Computed values

HgZn₂S₃ in C2 was studied in r2SCAN (remark: without LO-TO splitting), where its highest optical phonon frequency at Γ equals 362 cm^-1.

Within MACE-MPA-0 (machine-learned potential), HfMo₂Si₂C₅ in P3m1 (constrained to the TiMo₂Si₂C₅ lattice) (remark: without LO-TO splitting) is found to have a highest optical phonon frequency at Γ of 706 cm^-1.